Calculated properties

- amorphous In2O3, O atom (bonded to 3 In; 3.49 Å from the defect) at two interstitial H from a split H2 (charge 0; as one H on metal and a hydroxyl; the metals nearest to either H are In at 1.9 Å, In at 2.1 Å, In at 2.6 Å, In at 2.6 Å and In at 3.1 Å): LAK on r²SCAN geometries (remark: such values missed their lab check; a learned potential made the glass; includes a lasting rearrangement of the glass) nuclear quadrupole coupling constant C_Q of ¹⁷O 1.62 MHz
- gaseous SnCl3, name: tin trichloride: G0W0@ωB97X-D3(BJ)//ωB97X-D3(BJ) (remark: not checked against measurements) binding energy of occupied level 1 counted down from the HOMO, degenerate levels counted once 9.9 eV, binding energy of occupied level 2 counted down from the HOMO, degenerate levels counted once 12.1 eV, binding energy of occupied level 3 counted down from the HOMO, degenerate levels counted once 12.4 eV, binding energy of occupied level 4 counted down from the HOMO, degenerate levels counted once 12.8 eV, binding energy of occupied level 5 counted down from the HOMO, degenerate levels counted once 13.1 eV, binding energy of occupied level 6 counted down from the HOMO, degenerate levels counted once 13.6 eV
- amorphous gallium-zinc oxide (1:1 Ga:Zn), O atom (bonded to 2 Ga and 2 Zn at 1.84 to 2.06 Å), defect-free, quenched sample 8: HSE06 on r²SCAN geometries (remark: such values missed their lab check; a learned potential made the glass) nuclear quadrupole coupling constant C_Q of ¹⁷O -3.20 MHz
- single Sr atom on freestanding 1H-NbS2 monolayer with an S divacancy formed by removing the top and bottom S atoms of one column, where it lands: rev-vdW-DF2 Bader charge on the Sr atom 1.47 e, Hirshfeld spin moment of Sr 0.00 μ_B, total spin moment of the cell 0.0 μ_B, closest Sr–S distance 2.93 angstrom, closest Sr–Nb distance 3.38 angstrom
- bare Si(001)-2×1 capped with three atomic layers of Ge, reaction SiH4(g) → SiH3* + H* (dissociative adsorption) at the two atoms of one dimer (bare Ge and bare Ge), 2.36 nm² cell: RPBE//r²SCAN+rVV10 (remark: r2SCAN+rVV10 missed its lab check on barriers) energy barrier measured from the adsorbed state 0.70 eV, apparent activation energy (TS relative to the separated reactants) 0.89 eV, energy barrier of the reverse step 1.63 eV, max(Ej − Ei) over all states i and later states j of the reaction path 0.89 eV
- YAG (Y3Al5O12) [Ia-3d], Cu on Y's site: r²SCAN (remark: this charge state isn't settled) dNN(Cu–O) at q = +3 1.87 angstrom, Cu off-site displacement, q = +3 0.97 angstrom, dNN(Cu–O) at q = +1 1.85 angstrom, Cu off-site displacement, q = +1 0.94 angstrom, dNN(Cu–O) at q = 0 1.86 angstrom, Cu off-site displacement, q = 0 0.90 angstrom
- reaction CoCp2* → Co(cyclo[CCHCHCHCH])(Cp)* + H* on Co/Si-terminated CoSi(100) precovered with 5.1 CH3 per nm², 1.56 nm² cell: harmonic transition-state theory on r²SCAN+rVV10//rev-vdW-DF2 (remark: the same calculation in rev-vdW-DF2 missed its lab check on clean surfaces' barriers; any barrier to entering the layer is left out; the slab's lower magnetic state isn't used; may be too fast, as any rise to the separated fragments isn't counted) log10 of the reactive sticking coefficient at 300 °C, neglecting site blocking by the layer -0.7
- amorphous In-Ga-Zn oxide (In:Ga:Zn = 1:3:6), Zn atom (with a share of the trapped electrons; neighbours O at 1.98, 2.04 and 2.18 Å; nearest metal Ga at 2.61 Å; 1.67 Å from the defect) at an O vacancy (charge 0; the missing O was bonded to 1 Ga and 3 Zn; nearest metals Ga at 1.6 Å, Zn at 1.7 Å, Zn at 1.8 Å, Zn at 2.7 Å and Zn at 3.0 Å): LAK ΔSCF on r²SCAN geometries (remark: not checked against measurements; a learned potential made the glass) Zn 2p BE shift vs. mean Zn BE of the defect-free film 0.29 eV
- gaseous Pt(CO)3(NMe3), name: tricarbonyl(trimethylamine)platinum: binary-encounter-Bethe (BEB) theory on G0W0 levels//ωB97X-D3(BJ) (remark: not checked against measurements) peak electron-impact total ionization cross section (TICS) 27.8 Å², peak position of the electron-impact ionization cross section 80 eV
- amorphous HfO2 with 6.7 OH per nm², surface Hf atom (bonded to 6 O, and to N of the adsorbate; 3.2 Å below the adsorbate-free surface's top heavy atom) beside intact adsorbed HNEt2, coverage 0.84 per nm²: HSE06 ΔSCF on r²SCAN+rVV10 geometries (remark: its lab check passed, but had no case like this; one small patch, and a learned potential made the glass; its calibration, in a metal, may not carry over; less sure for a transition metal in a compound) Hf 4f7/2 core-level binding energy (CLBE, from the surface's pre-adsorption vacuum level, aligned to one measured peak) 20.72 eV
- rutile TiO2 with 2 Y for Ti and 1 W for Ti in 16 formula units, lowest arrangement found, stress-free, space group P1, the ideal rutile cell's axes a ≤ b, single domain at 0 K and fixed strain: GGA-PBEsol (remark: the same calculation in r2SCAN+rVV10 missed its lab check; the rutile cell can't hold a distortion that may lower it; the cell is polar, so this may be a frozen ferroelectric's response; undoped rutile TiO2 comes out much too soft) smallest principal component of the static permittivity tensor 91.6, principal static dielectric constant ε2 (ε1 ≤ ε2 ≤ ε3) 159, max. principal static k-value 183
- Ir(111) with one fcc-bound O atom per four top-layer Ir atoms (2×2 periodicity), Si atom (bonded to O and 3 C) of intact adsorbed SiMe3(OH), coverage 0.98 per nm²: PBEsol ΔSCF on r²SCAN+rVV10 geometries (remark: not checked against measurements) core-level Si 2p3/2 binding-energy shift (relative to Si bonded to O and 3 C in gaseous SiMe3(OH), after adding the adsorbate-free surface's work function) 0.01 eV